Calculated properties

HSE predicts that Cl on S's site in free-standing monolayer 1T-HfS2 (remark: depends on the cell's size; not checked against measurements) has a formation energy when neutral (from Cl2 gas and α-S) of 0.18 eV.
HSE predicts that substitutional W on the S site in freestanding 2H-MoS2 monolayer (remark: not checked against measurements) has a formation energy when neutral (from bcc W and α-S) of 6.44 eV.
rev-vdW-DF2 gives NH at an sulfur site in freestanding monolayer 2H-WS2 (remark: a lower bound, as the guest's own compounds aren't counted; not checked against measurements) a formation energy when neutral (W-rich, with N from N2 gas and H from H2 gas) of -1.26 eV and a formation energy when neutral (S-rich, with N from N2 gas and H from H2 gas) of -0.01 eV.
rev-vdW-DF2 gives Y adsorbed on free-standing single-layer h-BN (remark: not checked against measurements) a formation energy when neutral (from hcp Y) of 3.68 eV.
rev-vdW-DF2 gives substitutional Si on the Mo site in freestanding 2H-MoTe2 monolayer (remark: a lower bound, as the guest's own compounds aren't counted; not checked against measurements) a formation energy when neutral (Mo-rich, with Si from diamond-structure Si) of 2.85 eV and a formation energy when neutral (Te-rich, with Si from diamond-structure Si) of 2.32 eV.
r2SCAN+rVV10 predicts that W-site Mn paired with a neighbouring Se vacancy in free-standing ML 2H-WSe2 (remark: not checked against measurements) has a formation energy when neutral (from α-Mn, bcc W and solid Se) of 3.35 eV.
rev-vdW-DF2 gives Mo-site W paired with a neighbouring Se vacancy in free-standing ML 2H-MoSe2 (remark: not checked against measurements) a formation energy when neutral (from bcc W, bcc Mo and solid Se) of 3.00 eV.
r2SCAN+rVV10 predicts that Si_W defect in a free-standing WSi2N4 monolayer (remark: not checked against measurements) has a formation energy when neutral (from diamond-structure Si and bcc W) of 4.61 eV.